- Fe4MnCoPt2 in P-6m2, superlattice with a 1 + 1 repeat: PBEsol (remark: doubtful) net magnetic moment 1.29 μB per atom
- Ti2Ta2NbWCo2 in P-4m2, superlattice with a 1 + 1 repeat: r2SCAN volume 15.1 Å³ per atom
- Zr2TiSnS2Se6 in Cm, superlattice with a 2 + 2 repeat: rVV10 volume 24.9 Å³ per atom
- Pd2NiPtSi2 in P2_1/m, superlattice with a 2 + 2 repeat: HSE06 volume 13.7 Å³ per atom